Computed values

Formula & Space group & Case & Theory & Remark & Result \\
\hline
trigonal C1 Sn11 & #156 & - & PBEsol & - & θD from the mean sound velocity 193.1 K \\
cubic Ni1 Sb1 Y1 & #216 & - & revTPSS & - & calculated lowest direct bandgap 1.258 eV \\
triclinic Cl1 Cs1 H1 O1 Rb1 & #1 & ε_biax = +1.5% in the (001) plane, all other strains zero & GAM & without LO-TO splitting & highest Γ-point phonon frequency 3862 cm-1 \\
tetragonal Cu1 Mo1 Ni1 & #107 & - & PBEsol+SOC & - & mean density of states in a window of roughly ±0.2 eV centred on EF 0.681 states/eV per atom \\
orthorhombic S2 Sc2 Se1 & #71 & uniaxial [001] strain of +2%, laterally clamped & r2SCAN & - & avg. NN distance rNN 2.602 Å; distance from scandium to the closest atom in its first coordination shell 2.573 Å; maximum distance from Sc to its first-shell neighbors 2.719 Å \\
AuAgSn & P4/nmm & - & MS0 & - & ΔHf -0.17 eV per atom \\
orthorhombic Bi2 O2 S1 & #58 & P = 12 GPa & PBEsol & doubtful & average high-frequency dielectric constant 11.35; mean long-wavelength refractive index 3.369 \\
rhombohedral Au3 K1 Na2 P2 & #166 & [1-100], [0001] shear strain component = +1.5% & PBEsol & - & calculated lowest direct bandgap 0.406 eV \\